Computed values

According to DFT-r2SCAN, Na4Be(NH2)6 (space group Fdd2) has a hole eff. mass (a direction) of 3.9 m0, a m_h* along b of 11 m0 and a m_h* (∥ c) of 42 m0. According to DFT-r2SCAN, RbNa2NpO5 (space group Immm) has a m_h* along b of 2.0 m0, a m_h* (∥ c) of 3.1 m0 and a hole eff. mass (a direction) of 4.0 m0. According to DFT-r2SCAN, Cr5Al (space group Cmmm) has a m_h* (∥ c) of 0.30 m0, a hole eff. mass (a direction) of 0.31 m0 and a m_h* along b of 0.78 m0. At the r2SCAN+U+rVV10 level, CsPb2TiCl8 (space group P-1) shows a hole effective mass at 8 degrees from the direction perpendicular to the bc plane of 4.1 m0, a hole effective mass m_h* at 9° from [010] of 8.9 m0 and a hole effective mass at 5° from the normal to the ab plane of 23 m0. At the DFT-r2SCAN level, Pb3Zn3(TeO6)(PO4)2 (space group P321) shows an effective hole mass parallel to the ab plane of 5.6 m0 and a m_h* (∥ c) of 5.7 m0. According to r2SCAN+U, Sr3LaTi2O8 (space group P1) has a hole effective mass m_h* at 9° to the [110] axis of 1.3 m0 and a hole effective mass m_h* at 10° to the [1−10] axis of 1.6 m0. According to r2SCAN+rVV10, C10H8Cl4N2Zn (space group P-1) has a hole eff. mass (a direction) of 2.8 m0 and a hole effective mass m_h* at 27° to the [011] axis of 30 m0. At the DFT-r2SCAN level, SrHClF2 (space group P21/m) shows a hole eff. mass (a direction) of 1.3 m0 and a m_h* along b of 1.4 m0. At the r2SCAN+rVV10 level, K3Nd2TmSe6 (space group C2/m) shows a hole eff. mass (a direction) of 0.53 m0, a m_h* along b of 0.53 m0 and a hole effective mass perpendicular to the ab plane of 2.8 m0. According to DFT-r2SCAN, CaAg2GaF8 (space group P2/m) has a hole effective mass m_h* at 5° to the [101] axis of 14 m0 and a m_h* along b of 26 m0. According to r2SCAN+rVV10, trithallium lead pentabromide (space group P212121) has a m_h* along b of 1.5 m0, a hole eff. mass (a direction) of 2.4 m0 and a m_h* (∥ c) of 2.8 m0. At the r2SCAN+rVV10 level, Na2PrHoSe4 (space group P2/m) shows a hole mass 2° off the a-axis of 0.83 m0, a m_h* along b of 0.84 m0 and a hole effective mass at 2° from the normal to the ab plane of 1.4 m0. According to r2SCAN+U, LiFe2OF5 (space group Pc) has a m_h* along b of 5.8 m0, a hole mass 10° off the a-axis of 5.9 m0 and a hole effective mass at 10° from the normal to the ab plane of 14 m0. According to DFT-r2SCAN, SmTb(PO4)2 (space group I-4m2) has an effective hole mass parallel to the ab plane of 2.5 m0 and a m_h* (∥ c) of 8.3 m0. At the DFT-r2SCAN level, La2IrO6 (space group P21/c) shows a m_h* along b of 5.1 m0, a hole effective mass m_h* at 13° from [001] of 11 m0 and a hole effective mass at 13 degrees from the direction perpendicular to the bc plane of 18 m0. At the r2SCAN+rVV10 level, Na2BiAsTe4 (space group P2/m) shows a m_h* along b of 0.44 m0, a hole mass 5° off the a-axis of 0.96 m0 and a hole effective mass at 5° from the normal to the ab plane of 2.4 m0. At the DFT-r2SCAN level, LiAgMgF4 (space group Imma) shows a hole eff. mass (a direction) of 8.8 m0, a m_h* (∥ c) of 19 m0 and a m_h* along b of 42 m0. At the r2SCAN+U+rVV10 level, Cd5MnBr12 (space group C2/m) shows a m_h* along b of 5.2 m0 and a hole effective mass m_h* at 5° from [001] of 27 m0. At the r2SCAN+rVV10 level, C5H6ClNO5 (space group P-1) shows a hole effective mass m_h* at 3° to the [011] axis of 1.4 m0 and a hole effective mass at 9 degrees from the direction perpendicular to the bc plane of 10 m0. According to r2SCAN+U, YFeSbO6 (space group P312) has an effective hole mass parallel to the ab plane of 2.8 m0 and a m_h* (∥ c) of 3.5 m0. At the DFT-r2SCAN level, Ba3Ca2Ge2N6 (space group C2/c) shows a hole effective mass m_h* at 20° to the [10−1] axis of 1.4 m0, a hole effective mass m_h* at 4° to the [101] axis of 1.8 m0 and a m_h* along b of 8.0 m0. At the DFT-r2SCAN level, Li3CaVN3 (space group R-3) shows an effective hole mass parallel to the ab plane of 27 m0 and a m_h* (∥ c) of 29 m0. According to r2SCAN+rVV10, Rb2PtI4 (space group I4/mmm) has an effective hole mass parallel to the ab plane of 4.6 m0 and a m_h* (∥ c) of 1.4 m0. At the r2SCAN+rVV10 level, C24H16CoN10Se2 (space group P-1) shows a hole effective mass m_h* at 16° to the [111] axis of 3.4 m0, a hole effective mass m_h* at 16° to the [1−10] axis of 3.7 m0 and a hole effective mass m_h* at 7° to the [11−1] axis of 22 m0.